Calculated properties

At the r²SCAN level, CaNi4Ir2 (space group I4/mmm) shows a magnetic moment of 0.0 μB/atom.

According to r²SCAN+rVV10, Pb₂KCs₂Cl₇ (space group I4/mmm) has a mean Bader charge (Cs) of 0.89 e, a mean Bader charge (K) of 0.93 e, a mean Bader charge (Pb) of 1.30 e and a mean Bader charge (Cl) of -0.76 e.

At the r²SCAN level, AuMoV₁₄ (space group P4/mmm) shows a mean Bader charge (V) of 0.22 e, a mean Bader charge (Mo) of -1.10 e and a mean Bader charge (Au) of -1.93 e.

According to r²SCAN, HoMn6Ge6 (space group P6/mmm) has a mean Bader charge (Ho) of 1.53 e, a mean Bader charge (Mn) of 0.26 e and a mean Bader charge (Ge) of -0.52 e.

At the r²SCAN level, SnAg₂Y₂ (space group P4/mbm) shows a mean Bader basin volume (Y) of 16.7 Å³, a mean Bader basin volume (Ag) of 26.3 Å³ and a mean Bader basin volume (Sn) of 32.8 Å³.

At the r²SCAN level, TaRhSi (space group P21/m) shows a states at Fermi level with spin-orbit coupling of 0.31 per eV per atom and a cohesive energy with spin-orbit coupling of 6.66 eV/atom.

At the HSE06 level, Am₂ZnBaO₅ (space group I4/mcm) shows a calculated band gap of 2.6 eV.

According to r²SCAN, Sc₈As₄Se₃ (space group C2/m) has an electrons per atom (filled shells, Sc 3d) of 1.9, a band centre from the Fermi level (filled shells, Sc 3d) of -2.85 eV, an electrons per atom (filled shells, As 4s) of 1.6, a band centre from the Fermi level (filled shells, As 4s) of -11.52 eV, an electrons per atom (filled shells, As 4p) of 4.1 and a band centre from the Fermi level (filled shells, As 4p) of -3.36 eV.